## intermetallic LaYIn (#194)
r²SCAN results
shortest Y–In bond length: 3.19 Å
shortest La–La distance: 3.47 Å